Computed values

1. tetragonal RuIr(110) in I41/amd, No. 141, 8.1 Å film: DFT (r2SCAN) density of states within about 0.2 eV of the Fermi level 1.178 states/eV per atom
2. triclinic Mg2Cd4Se5Te in P1, No. 1, I substituting for Se (ISe) (site 5 of 5), 1 in 20: MACE-MPA-0 (machine-learned potential) substitution energy 0.75 eV
3. cubic VNi7 in Fm-3m, No. 225: SOGGA density of states within about 0.4 eV of the Fermi level 1.419 states/eV per atom, spin polarisation near the Fermi level -17.06 %, largest spin moment on one atom 0.490 μB
4. trigonal RuCoNiAl3 in P3m1, No. 156: DFT (PBEsol) density of states within about 0.4 eV of the Fermi level 0.435 states/eV per atom
5. orthorhombic silicon carbide (SiC) in Amm2, No. 38, (010) surface plane, 15.7 Å film: PBEsol+D3 work function 4.22 eV [measured: SiC (phase not stated): work function 4.4 eV]
6. orthorhombic ScIn3GaN5(100) in Imm2, No. 44, 6.9 Å film: HISS (remark: doubtful: the cells may differ in a second way, such as a distortion that only some of them made, so their differences needn't come from the stated change) ionization potential 5.80 eV
7. monoclinic LaSeO3F(010) in P21/m, No. 11, 3.7 Å film: HSE12s (remark: doubtful: it includes the strain energy of another functional's geometry) surface energy 0.49 J/m2
8. rhombohedral Gd7RuI12 in R-3, No. 148, Br substituting for I (BrI) (site 2 of 2), 4.17% Br: DFT (PBEsol) (remark: doubtful) net spin moment of the cell 100.8 μB, largest spin moment on one atom 6.987 μB
9. Ru2NiAl2 in I4mm: DFT-LDA density of states within about 0.4 eV of the Fermi level 1.078 states/eV per atom
10. rhombohedral Ti2Ru4PtAl3(11-20) in R3m, No. 160, 8.5 Å film: HSE12 work function 4.52 eV
11. trigonal ZrNb2MoN4(11-20) in P3m1, No. 156, 4.5 Å film: hybrid DFT (HSE06) density of states within about 0.2 eV of the Fermi level 0.364 states/eV per atom
12. orthorhombic RuWO5(100) in Pmma, No. 51, 5.8 Å film: hybrid DFT (HSE06) density of states within about 0.2 eV of the Fermi level 0.450 states/eV per atom
13. Ni2InSn3 in P42/mcm: r²SCAN+rVV10 volume 19.5 Å³/atom
14. Ta3Sn in Pm-3n, Ca substituting for Sn, 1 in 8: hybrid DFT (HSE06) density of states within about 0.4 eV of the Fermi level 0.705 states/eV per atom
15. trigonal MgAgCl3 in P-31m, No. 162: DFT (PBEsol) volume 22.4 Å³/atom
16. tetragonal RbNaSe in P4/nmm, No. 129, neutral O interstitial defect (O_i), 24-atom cell, from the pure elements: DFT (PBEsol) formation energy -1.03 eV
17. tetragonal SrPdRhGe2 in P4/nmm, No. 129, neutral N interstitial defect (N_i), 30-atom cell, from the pure elements: PET-OMat-S (machine-learned potential) formation energy 1.02 eV
18. Fe4Pt4Ni in I4/mmm, (110) surface, 11.4 Å film: hybrid DFT (HSE06) (remark: doubtful: it includes the strain energy of another functional's geometry) surface energy 1.78 J/m2
19. ThOHCl in R-3m: MACE-MPA-0+D3(BJ) (machine-learned potential) bulk modulus 62 GPa
20. cubic TiFe3C in Pm-3m, No. 221, neutral C monovacancy (VC), 35-atom cell: HSE12s density of states within about 0.4 eV of the Fermi level 0.227 states/eV per atom
21. monoclinic In3Ga3Al2Sb8 in Cm, No. 8, neutral Ga monovacancy (VGa) (site 1 of 3), 48-atom cell: DFT (r2SCAN) mean outward shift of the defect site's first shell of neighbours -0.501 Å, largest shift of a host atom 2.113 Å
22. La3Bi2Se, (10-10)-oriented film, about 12 Å thick (on the ordered crystal's own axes), with As for the outermost Bi: DFT (r2SCAN) work function 2.95 eV
23. orthorhombic AuAg4Al in Cmmm, No. 65, neutral Au-on-Al antisite defect (AuAl), 36-atom cell, from the pure elements: PET-OMat-S (machine-learned potential) formation energy 0.34 eV
24. hexagonal Ti2FeAl3(10-10) in P63/mmc, No. 194, 13.1 Å film: DFT-LDA calculated band gap 0.00 eV